DFT results

Task: estimate the r2SCAN+rVV10 result for a (11-1) slab of Ag1 Sb3 Sn2 (Cc) (outermost layer Sb, subsurface Sb and AgSn).
Answer: work function φ 4.50 eV

Task: estimate the r2SCAN+rVV10 result for a (110) slab of NaCl-type neodymium bismuthide (outermost layer half a layer of NdBi, subsurface NdBi).
Answer: work function φ 3.95 eV

Q: What does r2SCAN give for a (100) slab of Os1 Tm3 (Pnma) (outermost layer 2 Tm, subsurface Os)?
A: The work function φ is 2.94 eV.

Q: What does r2SCAN give for the (100) surface of Co5PtS8 (F-43m) (ending in half a plane of Co over 2 S)?
A: The work function φ is 5.31 eV.

Task: estimate the r2SCAN result for a (20-1) slab of Al3 In1 Sr2 (Cm) (outermost layer Sr, subsurface Al and In).
Answer: work function φ 2.82 eV

Task: estimate the r2SCAN+rVV10 result for the (111) surface of GdTe (Fm-3m) (ending in half a plane of Te over Gd).
Answer: work function φ 4.33 eV

Q: What does r2SCAN give for the (001) surface of NiIr (C2/m) (ending in Ni over Ir)?
A: The work function φ is 4.65 eV.

Q: What does r2SCAN give for the (01-12) surface of Pd3Pb2Se2 (R-3m) (ending in Se over 2 Pd)?
A: The work function φ is 5.50 eV.

Q: What does r2SCAN+rVV10 give for a (010) slab of Ba1 Bi1 Pd2 Sn1 (P2₁/m) (outermost layer Ba1 Bi1 Pd2 Sn1, subsurface Ba1 Bi1 Pd2 Sn1)?
A: The work function φ is 3.76 eV.

Task: estimate the r2SCAN+rVV10 result for a (012) slab of Ba12 Fe1 S20 Si3 (Pm) (outermost layer 2 Ba, subsurface 2 S, Ba₂S₂, 4 S, 2 Ba, Si₂S₂ and SiS₂).
Answer: work function φ 4.04 eV

Q: What does r2SCAN+rVV10 give for the (0001) surface of Ba2Zn2Bi2O (P63/mmc) (ending in BaO over Zn)?
A: The work function φ is 1.61 eV.

Task: estimate the r2SCAN+rVV10 result for a (011) slab of Ba2 Bi3 (Immm) (outermost layer half a layer of Bi, subsurface Ba).
Answer: work function φ 3.44 eV

Task: estimate the r2SCAN result for a (100) slab of Ca2 Ni4 P3 Zn1 (P-4m2) (outermost layer CaNi₂P₂, subsurface CaNi₂ZnP).
Answer: work function φ 3.86 eV

Q: What does r2SCAN give for a (001) slab of C2 Cl1 La2 (C2/c) (outermost layer half a layer of Cl, subsurface La)?
A: The work function φ is 2.44 eV.

Q: What does r2SCAN give for the (100) surface of RuIrPdPt (P4mm) (ending in half a plane of RuPd over IrPt)?
A: The work function φ is 4.77 eV.

Task: estimate the r2SCAN result for the (100) surface of Li2RhAl (F-43m) (ending in LiRh over LiAl).
Answer: work function φ 3.47 eV

Task: estimate the r2SCAN result for a (101) slab of Cu3 Y5 (P4/mmm) (outermost layer Cu, subsurface Cu).
Answer: work function φ 3.77 eV

Q: What does r2SCAN give for a (103) slab of Fe2 Ge2 Y1 (I4/mmm) (outermost layer Fe, subsurface Ge)?
A: The work function φ is 4.03 eV.

Q: What does r2SCAN+rVV10 give for a (001) slab of Hg3 S2 Se1 (Cmc2₁) (outermost layer half a layer of Hg, subsurface SeS₂)?
A: The work function φ is 5.08 eV.

Q: What does r2SCAN give for a (110) slab of Ge1 Ni2 Zn3 (Fd-3m) (outermost layer NiZn₂, subsurface Ge)?
A: The work function φ is 4.45 eV.

Q: What does r2SCAN give for the (010) surface of La2Mg4PtAg (Amm2) (ending in La2Mg4PtAg over La2Mg4PtAg)?
A: The work function φ is 3.21 eV.

Q: What does r2SCAN give for a (101) slab of CaBe2Ge2-type SrPd₂Sb₂ (outermost layer Sr, subsurface Sr)?
A: The work function φ is 2.27 eV.

Task: estimate the r2SCAN result for a (100) slab of Al2 Co1 Mn1 (P4/mmm) (outermost layer MnAl, subsurface CoAl).
Answer: work function φ 4.61 eV

Q: What does r2SCAN give for a (001) slab of Cu2 Sn2 Y1 (P4/nmm) (outermost layer Cu, subsurface 2 Sn)?
A: The work function φ is 3.86 eV.